crystal; symmetry; system; method; electron affinity (EA) [eV]
Gd2GeO5; Pnma; (210) surface, ending in 3 O over 2 O, from the bulk band edges; DFT (r2SCAN); 2.29
monoclinic Cu2 Hg1 Se1 Si1 Te3; Cm; (010) surface plane, CuTe-terminated, with HgSiTeSe beneath, from the bulk band edges; hybrid DFT (HSE06); 4.78